Calculated properties

r²SCAN predicts that LaScS3 [No. 62] has a volume of 23 Å³/atom. HSEsol predicts that ZnAlPSe [No. 160] has a volume of 21 Å³/atom.